crystal & symmetry & case & theory & remark & result \\
\hline
GaB3As4 & P-43m & - & r²SCAN & - & hole mass (harmonic mean over directions) 0.198 m_e; energy of mixing from BAs and GaAs in the F-43m structure 188.7 meV/atom \\
rhombohedral silver bifluoride (AgHF$_{2}$) & R-3m & (10-10) surface plane, 5.6 Å thin film & PBE+D4 & - & electron affinity 5.44 eV \\
orthorhombic ordered Hf$_{0.8}$Zr$_{0.2}$C & Immm & - & LAK & - & density of states within about 0.4 eV of the Fermi level 0.119 states/eV per atom \\
Zn2BVAs4 & I-4 & - & PBEsol & doubtful: the cell is unstable against strain in DFT & elastic constant C11 87.78 GPa; elastic constant C12 80.56 GPa; elastic constant C13 75.70 GPa; elastic constant C33 119.1 GPa; elastic constant C44 -4.82 GPa \\
hexagonal boron phosphide (BP) & P6$_{3}$/mmc & free-standing 2D crystal, 1 ML & rev-vdW-DF2 & - & mean distance to the nearest neighbour 1.854 Å; height between the outermost atoms 0.000 Å; lattice constant a 3.212 Å \\
cubic TaW$_{3}$(1 1 0) slab & Fm-3m & 9.0 Å thin film & LDA & - & surface energy 3.53 J/m2 \\
Sb3As & R3m & - & LDA & - & highest zone-centre vibration of the computed cell 181.8 cm⁻¹ \\
ordered Sb$_{2}$Se$_{1.5}$Te$_{1.5}$ & - & P$_{\mathrm{Te}}$ (site 3 of 3) in a sheet, 1 out of 6 & LDA & doubtful & work function 5.30 eV \\